Calculated properties

double perovskite BiNaCs2I6, (111) biaxial strain, ε = +0.75% by PET-MAD-S 1.6 (machine-learned potential) → volume 47.2 Å³ per atom
Pb5CdO6, isolated sheet, lattice fixed to that of CdSn5O6 by PBE (remark: doubtful) → ionization potential 4.73 eV
ZnPb2SSe2 (Cm) by GLLB-SC → mean electron effective mass 0.35 electron masses
InSe, sheet, +1.5% biaxial strain in its plane by HSE06@PBE → electron affinity 4.22 eV
NiPt3Si4 (Pm), (010) biaxial strain, ε = -1% by PET-OMat-S (machine-learned potential) → energy relative to the unstrained cell 1.813 meV/atom, mean in-plane stress, positive in tension -2.023 GPa
GaSe (gallium monoselenide) (P63/mmc), initially wurtzite by r2SCAN+D3(BJ) → calculated band gap 0.00 eV [lab value: GaSe (phase not stated): band gap 2.1 eV (indirect)]
Sn3Th5 (P63/mcm) by PET-OMat-S (machine-learned potential) → elastic constant C44 31.18 GPa, Poisson's ratio (Hill average) 0.302, longitudinal speed of sound in a polycrystal 3.328 km/s, transverse speed of sound in a polycrystal 1.772 km/s, elastic Debye temperature 187.1 K
Na3VO4 (trisodium orthovanadate) (I-42m) by r2SCAN0 → calculated band gap 6.61 eV
Cu6WTi (Pmm2) by EAM (force field) → volume 13.3 Å³ per atom
NbTi3 (I4/mmm) by MS2 (remark: doubtful: it includes the strain energy of another functional's geometry) → formation energy 0.09 eV per atom
Ti3HfSi2Ge2 (Pmm2) by WC → volume 15.8 Å³ per atom
WSnS2Se2 (P2/m), pressurized to 2 GPa by rev-vdW-DF2 → lattice constant a 5.517 Å, lattice constant b 3.451 Å, lattice constant c 6.755 Å, density 6.787 g/cm³, mean distance to the nearest neighbour 2.499 Å, shortest distance from S to its first shell of neighbours 2.437 Å
SnHfS4 (P-3m1) by PET-OMat-S+D3(BJ) (machine-learned potential) → elastic constant C44 11.69 GPa, Poisson's ratio (Hill average) 0.236
Al4PAs2Sb (Cm) by PBE → volume 24.5 Å³ per atom
Hg4S3Te (I-42m), (001) biaxial strain, ε = +1.2% by PBEsol → lattice constant a 6.121 Å, lattice constant c 23.68 Å, density 7.683 g/cm³, mean distance to the nearest neighbour 2.589 Å, shortest distance from Te to its first shell of neighbours 2.762 Å, longest distance from Te to its first shell of neighbours 2.795 Å
CsCl-type FeCo by LDA (remark: doubtful: it includes the strain energy of another functional's geometry) → energy relative to the Cmmm structure -41.18 meV/atom